First-principles data

| compound | system | method | remark | result |
|---|---|---|---|---|
| amorphous InGaZnO4 of low density (5.24 g/cm³) | O atom (bonded to 1 In, 1 Ga and 1 Zn; 3.04 Å from the defect) at an O vacancy (charge 0; the missing O was bonded to 2 Ga and 2 Zn; nearest metals Ga at 1.5 Å, Ga at 1.6 Å, Zn at 2.5 Å, Zn at 3.3 Å and Zn at 3.6 Å) | r²SCAN | not checked against measurements; a learned potential made the glass; with the core hole its sign may differ | initial-state O 1s binding-energy shift (relative to its element's mean in the defect-free film) -0.13 eV; initial-state O 1s binding-energy shift (relative to the same atom without the defect) -0.39 eV |
| amorphous InGaZnO_x (In/Ga/Zn molar ratio 2/1/1) | O atom (bonded to 2 In and 1 Ga; to 3 In and 1 Ga without the defect; 3.38 Å from the defect) at interstitial H (charge -1; as a hydroxyl; nearest metals Zn at 2.5 Å, Zn at 2.6 Å, Ga at 2.7 Å, In at 2.8 Å and Ga at 3.0 Å) | r²SCAN | not checked against measurements; a learned potential made the glass; the structure isn't a minimum in HSE06; metals trap two of the electrons, and in HSE06 such forms are almost never as stable as charge +1; includes a lasting rearrangement of the glass; without the cell's charged background, about 0.2 eV higher per unit of positive charge; with the core hole its sign may differ | initial-state O 1s binding-energy shift (relative to its element's mean in the defect-free film) -0.36 eV; initial-state O 1s binding-energy shift (relative to the same atom without the defect) -0.64 eV |
| amorphous InGaZnO_x (In/Ga/Zn molar ratio 2/1/2) | O atom (bonded to 2 In, 1 Ga and 1 Zn; 2.57 Å from the defect) at interstitial H (charge -1; as H on metal; nearest metals Zn at 1.6 Å, Ga at 1.8 Å, In at 3.0 Å, Zn at 3.5 Å and In at 3.5 Å) | r²SCAN | not checked against measurements; a learned potential made the glass; usually not the lowest form at this charge; includes a lasting rearrangement of the glass; without the cell's charged background, about 0.2 eV higher per unit of positive charge; with the core hole its sign may differ | initial-state O 1s binding-energy shift (relative to its element's mean in the defect-free film) -0.08 eV; initial-state O 1s binding-energy shift (relative to the same atom without the defect) 0.17 eV |
| amorphous-phase Ga2O3 | O atom (bonded to 3 Ga; 3.60 Å from the defect) at an O vacancy holding two H (charge +2; as one H on metal and a hydroxyl; the missing O was bonded to 3 Ga; nearest metals Ga at 1.8 Å, Ga at 1.8 Å, Ga at 2.6 Å, Ga at 3.1 Å and Ga at 3.5 Å) | r²SCAN | not checked against measurements; a learned potential made the glass; without the cell's charged background, about 0.2 eV higher per unit of positive charge; with the core hole its sign may differ | initial-state O 1s binding-energy shift (relative to its element's mean in the defect-free film) 0.13 eV; initial-state O 1s binding-energy shift (relative to the same atom without the defect) 0.13 eV |
| amorphous InGaZnO_x (In/Ga/Zn molar ratio 2/2/1) | O atom (bonded to 2 In, 1 Ga and 1 Zn; 3.67 Å from the defect) at interstitial H (charge +1; as a hydroxyl; nearest metals Ga at 2.5 Å, In at 2.7 Å, Ga at 2.8 Å, Zn at 2.8 Å and In at 2.9 Å) | r²SCAN | not checked against measurements; a learned potential made the glass; without the cell's charged background, about 0.2 eV higher per unit of positive charge; with the core hole its sign may differ | initial-state O 1s binding-energy shift (relative to its element's mean in the defect-free film) 0.28 eV; initial-state O 1s binding-energy shift (relative to the same atom without the defect) 0.22 eV |
| amorphous InGaZnO_x (In/Ga/Zn molar ratio 5/1/6) | O atom (neighbours Zn at 1.96 Å (which has 4 O), Ga at 1.99 Å (3 O), Zn at 2.00 Å (4 O), Zn at 2.09 Å (4 O); 3.05 Å from the defect) at an O vacancy (charge 0; the missing O was bonded to 1 In, 1 Ga and 1 Zn; nearest metals Ga at 1.5 Å, Zn at 1.7 Å, In at 2.4 Å, Zn at 3.2 Å and In at 3.7 Å) | r²SCAN | not checked against measurements; a learned potential made the glass; with the core hole its sign may differ | initial-state O 1s binding-energy shift (relative to its element's mean in the defect-free film) 0.36 eV; initial-state O 1s binding-energy shift (relative to the same atom without the defect) -0.42 eV |
| amorphous InGaZnO_x (In/Ga/Zn molar ratio 3/1/2) | O atom (bonded to 1 In and 3 Zn; 3.71 Å from the defect) at an O vacancy (charge 0; the missing O was bonded to 2 In and 1 Ga; nearest metals Ga at 1.5 Å, In at 1.8 Å, In at 2.5 Å, Ga at 3.4 Å and Zn at 3.5 Å) | r²SCAN | not checked against measurements; a learned potential made the glass; with the core hole its sign may differ | initial-state O 1s binding-energy shift (relative to its element's mean in the defect-free film) 0.07 eV; initial-state O 1s binding-energy shift (relative to the same atom without the defect) -0.08 eV |
| amorphous GaZnO_x (Ga/Zn = 5/1) | O atom (bonded to 3 Ga and 1 Zn; 3.31 Å from the defect) at an O vacancy holding one H (charge -1; as H on metal; the missing O was bonded to 2 Ga and 1 Zn; nearest metals Ga at 1.2 Å, Ga at 1.8 Å, Zn at 2.5 Å, Ga at 3.3 Å and Ga at 3.3 Å) | r²SCAN | not checked against measurements; a learned potential made the glass; metals trap two of the electrons, and in HSE06 such forms are almost never as stable as charge +1; without the cell's charged background, about 0.2 eV higher per unit of positive charge; with the core hole its sign may differ | initial-state O 1s binding-energy shift (relative to its element's mean in the defect-free film) 0.80 eV; initial-state O 1s binding-energy shift (relative to the same atom without the defect) -0.14 eV |
| amorphous InGaO_x (In/Ga = 3/1) | O atom (bonded to 4 In; 3.80 Å from the defect) at interstitial H (charge +1; as a hydroxyl; nearest metals In at 2.5 Å, In at 2.7 Å, In at 2.7 Å, In at 2.9 Å and In at 3.0 Å) | r²SCAN | not checked against measurements; a learned potential made the glass; includes a lasting rearrangement of the glass; without the cell's charged background, about 0.2 eV higher per unit of positive charge; with the core hole its sign may differ | initial-state O 1s binding-energy shift (relative to its element's mean in the defect-free film) 0.31 eV; initial-state O 1s binding-energy shift (relative to the same atom without the defect) -0.20 eV |
| amorphous InZnO_x (In/Zn = 1/3) | O atom (bonded to 1 In and 3 Zn; 2.15 Å from the defect) at an O vacancy holding two H (charge +2; as one H on metal and a hydroxyl; the missing O was bonded to 3 In and 1 Zn; nearest metals Zn at 2.1 Å, In at 2.1 Å, In at 2.2 Å, In at 2.7 Å and Zn at 2.8 Å) | r²SCAN | not checked against measurements; a learned potential made the glass; without the cell's charged background, about 0.2 eV higher per unit of positive charge; with the core hole its sign may differ | initial-state O 1s binding-energy shift (relative to its element's mean in the defect-free film) 0.03 eV; initial-state O 1s binding-energy shift (relative to the same atom without the defect) -0.01 eV |
| amorphous InGaO_x (In/Ga = 1/5) | O atom (neighbours Ga at 1.89 Å (which has 5 O), In at 2.11 Å (6 O), In at 2.14 Å (5 O); 2.81 Å from the defect) at an O vacancy holding one H (charge -1; as H on metal; the missing O was bonded to 1 In and 2 Ga; nearest metals Ga at 1.9 Å, In at 2.0 Å, Ga at 2.4 Å, Ga at 3.4 Å and Ga at 3.6 Å) | r²SCAN | not checked against measurements; a learned potential made the glass; metals trap two of the electrons, and in HSE06 such forms are almost never as stable as charge +1; without the cell's charged background, about 0.2 eV higher per unit of positive charge; with the core hole its sign may differ | initial-state O 1s binding-energy shift (relative to its element's mean in the defect-free film) -0.42 eV; initial-state O 1s binding-energy shift (relative to the same atom without the defect) -0.79 eV |
| amorphous HfO2 on amorphous InGa3Zn2O8 | model's only O atom bonded to two Hf and one In in the amorphous HfO2 in a stack | PBEsol on HSE06 geometries | atoms' shifts narrowly missed their lab check; one small model of the interface; includes this model's interface dipole | initial-state O 1s binding-energy shift (relative to the mean line inside the amorphous InGa3Zn2O8) -0.97 eV |
| amorphous InGaO_x (In/Ga = 1/2) | O atom (bonded to 2 In and 1 Ga; 3.59 Å from the defect) at interstitial H (charge -1; as H on metal; nearest metals In at 1.8 Å, In at 2.0 Å, Ga at 2.8 Å, In at 3.0 Å and In at 3.6 Å) | r²SCAN | not checked against measurements; a learned potential made the glass; usually not the lowest form at this charge; includes a lasting rearrangement of the glass; without the cell's charged background, about 0.2 eV higher per unit of positive charge; with the core hole its sign may differ | initial-state O 1s binding-energy shift (relative to its element's mean in the defect-free film) -0.46 eV; initial-state O 1s binding-energy shift (relative to the same atom without the defect) -0.08 eV |
| amorphous InGaZnO_x (In/Ga/Zn molar ratio 3/1/1) | O atom (bonded to 1 In and 2 Ga; 3.53 Å from the defect) at interstitial H (charge -1; as a hydroxyl; nearest metals Zn at 2.3 Å, Zn at 2.5 Å, In at 2.5 Å, In at 2.8 Å and Ga at 3.0 Å) | r²SCAN | not checked against measurements; a learned potential made the glass; metals trap two of the electrons, and in HSE06 such forms are almost never as stable as charge +1; includes a lasting rearrangement of the glass; without the cell's charged background, about 0.2 eV higher per unit of positive charge; with the core hole its sign may differ | initial-state O 1s binding-energy shift (relative to its element's mean in the defect-free film) 0.54 eV; initial-state O 1s binding-energy shift (relative to the same atom without the defect) 0.10 eV |
| amorphous GaZnO_x (Ga/Zn = 1/5) | O atom (bonded to 4 Zn; 3.57 Å from the defect) at an O vacancy (charge +2; the missing O was bonded to 4 Zn; nearest metals Zn at 2.1 Å, Zn at 2.3 Å, Zn at 2.3 Å, Zn at 2.4 Å and Zn at 2.9 Å) | r²SCAN | not checked against measurements; a learned potential made the glass; without the cell's charged background, about 0.2 eV higher per unit of positive charge; with the core hole its sign may differ | initial-state O 1s binding-energy shift (relative to its element's mean in the defect-free film) 0.75 eV; initial-state O 1s binding-energy shift (relative to the same atom without the defect) 0.19 eV |
| amorphous GaZnO_x (Ga/Zn = 2/1) | O atom (bonded to 2 Ga and 1 Zn; 2.67 Å from the defect) at interstitial H (charge -1; as a hydroxyl; nearest metals Ga at 2.5 Å, Ga at 2.5 Å, Zn at 2.6 Å, Zn at 2.7 Å and Ga at 3.1 Å) | r²SCAN | not checked against measurements; a learned potential made the glass; metals trap two of the electrons, and in HSE06 such forms are almost never as stable as charge +1; includes a lasting rearrangement of the glass; without the cell's charged background, about 0.2 eV higher per unit of positive charge; with the core hole its sign may differ | initial-state O 1s binding-energy shift (relative to its element's mean in the defect-free film) 0.04 eV; initial-state O 1s binding-energy shift (relative to the same atom without the defect) 0.03 eV |
| amorphous-phase In2O3 | O atom (neighbours In at 2.07 Å (which has 5 O), In at 2.17 Å (6 O), In at 2.24 Å (6 O); 2.66 Å from the defect) at an O vacancy (charge +2; the missing O was bonded to 4 In; nearest metals In at 2.1 Å, In at 2.2 Å, In at 2.3 Å, In at 2.7 Å and In at 3.5 Å) | r²SCAN | not checked against measurements; a learned potential made the glass; the structure isn't a minimum in HSE06; includes a lasting rearrangement of the glass; without the cell's charged background, about 0.2 eV higher per unit of positive charge; with the core hole its sign may differ | initial-state O 1s binding-energy shift (relative to its element's mean in the defect-free film) 0.35 eV; initial-state O 1s binding-energy shift (relative to the same atom without the defect) 1.07 eV |
| amorphous InGaZnO_x (In/Ga/Zn molar ratio 10/1/1) | O atom (bonded to 2 In, 1 Ga and 1 Zn; 3.00 Å from the defect) at interstitial H (charge -1; as H on metal; nearest metals Zn at 1.8 Å, In at 2.0 Å, In at 2.1 Å, Zn at 3.2 Å and In at 3.3 Å) | r²SCAN | not checked against measurements; a learned potential made the glass; usually not the lowest form at this charge; without the cell's charged background, about 0.2 eV higher per unit of positive charge; with the core hole its sign may differ | initial-state O 1s binding-energy shift (relative to its element's mean in the defect-free film) -0.05 eV; initial-state O 1s binding-energy shift (relative to the same atom without the defect) 0.09 eV |
| amorphous InGaZnO_x (In/Ga/Zn molar ratio 1/3/6) | O atom (neighbours Ga at 1.86 Å (which has 4 O), Zn at 1.96 Å (4 O), In at 2.15 Å (6 O); 2.49 Å from the defect) at an O vacancy (charge +2; the missing O was bonded to 1 Ga and 3 Zn; nearest metals Zn at 2.1 Å, Ga at 2.3 Å, Zn at 2.5 Å, Zn at 2.6 Å and Zn at 3.1 Å) | r²SCAN | not checked against measurements; a learned potential made the glass; includes a lasting rearrangement of the glass; without the cell's charged background, about 0.2 eV higher per unit of positive charge; with the core hole its sign may differ | initial-state O 1s binding-energy shift (relative to its element's mean in the defect-free film) -0.38 eV; initial-state O 1s binding-energy shift (relative to the same atom without the defect) -0.49 eV |
| amorphous InGaZnO_x (In/Ga/Zn molar ratio 5/1/3) | O atom (bonded to 3 In and 1 Zn; 3.91 Å from the defect) at interstitial H (charge +1; as a hydroxyl; nearest metals In at 2.5 Å, In at 2.5 Å, In at 3.0 Å, In at 3.0 Å and In at 3.0 Å) | r²SCAN | not checked against measurements; a learned potential made the glass; without the cell's charged background, about 0.2 eV higher per unit of positive charge; with the core hole its sign may differ | initial-state O 1s binding-energy shift (relative to its element's mean in the defect-free film) 0.20 eV; initial-state O 1s binding-energy shift (relative to the same atom without the defect) 0.27 eV |
| amorphous InGaO_x (In/Ga = 2/1) | O atom (bonded to 4 In; to 5 In without the defect; 2.92 Å from the defect) at interstitial H (charge -1; as a hydroxyl; nearest metals In at 2.4 Å, In at 2.6 Å, In at 2.7 Å, In at 2.8 Å and Ga at 3.1 Å) | r²SCAN | not checked against measurements; a learned potential made the glass; metals trap two of the electrons, and in HSE06 such forms are almost never as stable as charge +1; without the cell's charged background, about 0.2 eV higher per unit of positive charge; with the core hole its sign may differ | initial-state O 1s binding-energy shift (relative to its element's mean in the defect-free film) -0.04 eV; initial-state O 1s binding-energy shift (relative to the same atom without the defect) -0.02 eV |
| amorphous Ga-Zn oxide (Ga:Zn = 1:2) | O atom (bonded to 3 Zn; 3.21 Å from the defect) at an O vacancy holding two H (charge 0; as two H on metals; the missing O was bonded to 1 Ga and 3 Zn; nearest metals Zn at 1.6 Å, Ga at 1.9 Å, Zn at 1.9 Å, Zn at 3.0 Å and Zn at 3.2 Å) | r²SCAN | not checked against measurements; a learned potential made the glass; with the core hole its sign may differ | initial-state O 1s binding-energy shift (relative to its element's mean in the defect-free film) -0.34 eV; initial-state O 1s binding-energy shift (relative to the same atom without the defect) 0.30 eV |
| amorphous InGaZnO_x (In/Ga/Zn molar ratio 4/1/1) | O atom (bonded to 3 In and 1 Ga; 3.60 Å from the defect) at an O vacancy (charge +2; the missing O was bonded to 3 In and 1 Zn; nearest metals Zn at 2.1 Å, In at 2.4 Å, In at 2.7 Å, In at 2.8 Å and Ga at 3.2 Å) | r²SCAN | not checked against measurements; a learned potential made the glass; includes a lasting rearrangement of the glass; without the cell's charged background, about 0.2 eV higher per unit of positive charge; with the core hole its sign may differ | initial-state O 1s binding-energy shift (relative to its element's mean in the defect-free film) 0.13 eV; initial-state O 1s binding-energy shift (relative to the same atom without the defect) -0.07 eV |
| amorphous InGaZnO_x (In/Ga/Zn molar ratio 1/1/2) | O atom (bonded to 1 In and 2 Ga; 3.34 Å from the defect) at an O vacancy holding one H (charge -1; as H on metal; the missing O was bonded to 1 In, 1 Ga and 2 Zn; nearest metals Zn at 1.9 Å, Zn at 1.9 Å, In at 2.5 Å, Ga at 2.9 Å and In at 3.4 Å) | r²SCAN | not checked against measurements; a learned potential made the glass; it may ionize in a larger cell; metals trap two of the electrons, and in HSE06 such forms are almost never as stable as charge +1; includes a lasting rearrangement of the glass; without the cell's charged background, about 0.2 eV higher per unit of positive charge; with the core hole its sign may differ | initial-state O 1s binding-energy shift (relative to its element's mean in the defect-free film) -0.06 eV; initial-state O 1s binding-energy shift (relative to the same atom without the defect) 0.35 eV |